Computed values

[r2SCAN+rVV10] a-In14Si29Te38Se19 (at.%) (remark: a learned potential made the glass): harmonic cV at 500 K = 0.276 J/g·K, harmonic cV at 600 K = 0.278 J/g·K